Simulation summary

Compound & Symmetry & Case & Method & Result \\
\hline
orthorhombic W$_2$MoSi$_6$ & C222 & -0.5% biaxial strain in the (010) plane & DFT-PBEsol & longest distance from Mo to its first shell of neighbours 2.681 Å; strain normal to the (010) plane 0.262 % \\
Ta2NbMoC4 & C2/m & -1.5% biaxial strain in the (100) plane & DFT-PBEsol & longest distance from Mo to its first shell of neighbours 2.205 Å; strain normal to the (100) plane 1.215 % \\
monoclinic ZrMoN$_2$ & C2/m & -1.6% biaxial strain in the (001) plane & DFT-PBEsol & longest distance from Mo to its first shell of neighbours 2.325 Å; strain normal to the (001) plane 1.036 % \\
orthorhombic WMoN$_2$ & Pmc2$_1$ & - & DFT-r2SCAN & longest distance from Mo to its first shell of neighbours 2.235 Å \\
monoclinic Nb$_2$WMo$_2$ & C2/m & -1.2% uniaxial strain along [010] & DFT-PBEsol & longest distance from Mo to its first shell of neighbours 3.253 Å; mean transverse strain 0.426 % \\
orthorhombic Mo$_5$B$_6$ & Cmmm & -3% biaxial strain in the (001) plane & DFT-PBEsol & longest distance from Mo to its first shell of neighbours 2.429 Å; strain normal to the (001) plane 3.163 % \\
monoclinic NbW$_2$Mo & Pm & -0.75% uniaxial strain along [100] & DFT-r2SCAN & longest distance from Mo to its first shell of neighbours 2.797 Å; mean transverse strain 0.254 % \\
monoclinic NbWMoS$_6$ & Cm & +3% biaxial strain in the (010) plane & r²SCAN+D3(BJ) & longest distance from Mo to its first shell of neighbours 2.431 Å; strain normal to the (010) plane -0.732 % \\
monoclinic WMoO$_6$ & Pm & +1% biaxial strain in the (001) plane & rev-vdW-DF2 & longest distance from Mo to its first shell of neighbours 2.141 Å; strain normal to the (001) plane -1.505 % \\
Nb3MoSe8 & Pmm2 & +3% biaxial strain in the (010) plane & rev-vdW-DF2 & longest distance from Mo to its first shell of neighbours 2.584 Å; strain normal to the (010) plane -1.462 % \\
orthorhombic W$_2$MoS$_9$ & Cmmm & at 2 GPa & DFT-r2SCAN & longest distance from Mo to its first shell of neighbours 2.331 Å; change in volume -2.516 % \\
monoclinic WMo$_2$S$_4$Se$_2$ & Cm & -0.75% uniaxial strain along [010] & PBE+D3(BJ) & longest distance from Mo to its first shell of neighbours 2.539 Å; mean transverse strain 0.162 % \\
orthorhombic WMo$_3$S$_8$ & Imm2 & +1.5% biaxial strain in the (010) plane & PBE+D3(BJ) & longest distance from Mo to its first shell of neighbours 2.418 Å; strain normal to the (010) plane -0.485 % \\
monoclinic TaNbMo$_4$P$_6$ & Cm & -4.5% biaxial strain in the (100) plane & DFT-r2SCAN & longest distance from Mo to its first shell of neighbours 2.457 Å; strain normal to the (100) plane 4.704 % \\
MoO3 & Cmcm & -0.8% biaxial strain in the (010) plane & rev-vdW-DF2 & longest distance from Mo to its first shell of neighbours 1.679 Å; strain normal to the (010) plane 1.204 % \\
W3MoO12 & Pmm2 & - & DFT-PBEsol & longest distance from Mo to its first shell of neighbours 1.892 Å \\
orthorhombic WMoGeSi$_3$ & Amm2 & +2% uniaxial strain along [100] & DFT-PBE & longest distance from Mo to its first shell of neighbours 2.682 Å; mean transverse strain -0.267 % \\
orthorhombic Mo$_2$GeSi$_3$ & Amm2 & +0.8% uniaxial strain along [100] & DFT-r2SCAN & longest distance from Mo to its first shell of neighbours 2.703 Å; mean transverse strain -0.104 % \\
orthorhombic NbWMo$_2$Se$_8$ & Pmm2 & +0.8% biaxial strain in the (010) plane & PBE+D3(BJ) & longest distance from Mo to its first shell of neighbours 2.540 Å; strain normal to the (010) plane -0.302 % \\
HfMoWTiO8 & Pmmm & +2% biaxial strain in the (100) plane & DFT-PBE & longest distance from Mo to its first shell of neighbours 2.106 Å; strain normal to the (100) plane -1.899 % \\
orthorhombic TiTa$_3$Mo$_4$ & Cmm2 & -0.5% biaxial strain in the (010) plane & DFT-r2SCAN & longest distance from Mo to its first shell of neighbours 3.242 Å; strain normal to the (010) plane 0.554 % \\
Mo3ReS8 & Pmm2 & -2% biaxial strain in the (010) plane & PBE+D3(BJ) & longest distance from Mo to its first shell of neighbours 2.424 Å; strain normal to the (010) plane 0.895 % \\
monoclinic Ti$_2$MoPtSi$_4$ & Pm & +3% biaxial strain in the (001) plane & DFT-r2SCAN & longest distance from Mo to its first shell of neighbours 2.813 Å; strain normal to the (001) plane -4.312 % \\
monoclinic Mo$_3$CrN$_4$ & C2/m & +1.5% uniaxial strain along [0001] & DFT-PBEsol & longest distance from Mo to its first shell of neighbours 2.166 Å; mean transverse strain -0.436 % \\